Compound	Space group	Theory	Mean distance from Hf to its 9 nearest neighbours [Å]
HfZrSi2Se2	Imma	PBEsol	2.792